DFT results

CH₂OH* → HCHO* + H* on Mo(111)
functional: rev-vdW-DF2
remark: not checked against measurements
reaction energy with each species adsorbed separately: -0.92 eV

cleavage of nitrogen from surface-bound CH₂N, with CH₂ and N both staying adsorbed, on Al₃Ti(110) terminated by aluminum
functional: r2SCAN+rVV10//rev-vdW-DF2
remark: not checked against measurements
reaction energy with each species adsorbed separately: -0.26 eV

AlHF₂* → AlHF* + F* on Ru(0001)
functional: r2SCAN+rVV10//rev-vdW-DF2
remark: this method puts whole depositions too far uphill
reaction energy with each species adsorbed separately: 0.86 eV

bare W(110) surface, reaction [C2H5O]* + HfCp2Me2 → Me* + [C2H5O]Hf(C5H5)2Me (HfCp2Me2 = bis(cyclopentadienyl)dimethylhafnium) at a full inhibitor layer of ethanol (bound by EtOH → C2H5O* + ½ H2; 6.7 per nm²), less one molecule per cell,, 1.48 nm² supercell
functional: rev-vdW-DF2//r2SCAN+rVV10
remark: not checked against measurements; the reference layer relaxed to a lower form
ΔE, separated reactants → adsorbed products: -0.64 eV

H-elimination step cyclo[C(CH₂CH₃)(O)CHCHCHCH]* → cyclo[C(CH₂CH₃)(O)CHCCHCH]* + H* on an Rh(211) slab
functional: RPBE//rev-vdW-DF2
remark: not checked against measurements
reaction energy with each species adsorbed separately: 0.66 eV

amorphous SiO₂ with 4.1 OH/nm², reaction O-H* + O-Zr(NMe2)3* → (O)2Zr(NMe2)2* + HNMe2 (later ligand exchange; following O-H* + Zr(NMe2)4 → O-Zr(NMe2)3* + HNMe2; the grafted Zr is bonded to one O of the surface), 1.45 nm² surface cell
functional: RPBE//r2SCAN+rVV10
remark: not checked against measurements; may be largely strain; one patch of a glass that a learned potential made; other bonds change too
reaction energy ΔEr to the isolated products: -1.03 eV
ΔEr to the adsorbed product state, prior to desorption: -1.05 eV
energy of desorption of the gaseous product: 0.03 eV

Si(100)-(2×1), with one H on each dimer atom, etch step (*Ge)2(*GeH)SiH + H2O2(g) → (*Ge)2SiH(OH) + *GeH(OH) (H2O2 breaking the Si-Ge dimer bond; Ge in place of three of the site's Si neighbours), 1.18 nm² cell
functional: ωB97M-V//r2SCAN+rVV10
remark: not checked against measurements
reaction energy relative to the separated reactants: -4.66 eV

bare Cu(111) surface, reaction [C5HF6O2]* + HfCl4 → Cl* + [C5HF6O2]HfCl3* at a full inhibitor layer of hexafluoroacetylacetone (enol) (bound by Hhfac → C5HO2F6* + ½ H2; 2.7 per nm²), 1.48 nm² supercell
functional: r2SCAN+rVV10
remark: not checked against measurements; a product has no bond to the surface, and might desorb
ΔE, separated reactants → adsorbed products: -1.41 eV